Calculated properties

We ran r²SCAN+rVV10 on C7H7N3O (#14) and found that its EFG tensor eigenvalue Vzz for O is 16.1 ×10²¹ V/m², its EFG asymmetry parameter η at the O site is 0.90, its magnitude of the O quadrupole coupling constant is 9.97 MHz and its maximum oxygen nuclear quadrupole resonance (NQR) frequency is 2.68 MHz. When Cs8O3Br2 (#12) is calculated with r²SCAN+rVV10, the EFG tensor eigenvalue Vzz for Br is 0.97 ×10²¹ V/m², the EFG asymmetry parameter η at the Br site is 0.09, the magnitude of the Br quadrupole coupling constant is 7.25 MHz and the maximum bromine nuclear quadrupole resonance (NQR) frequency is 3.63 MHz.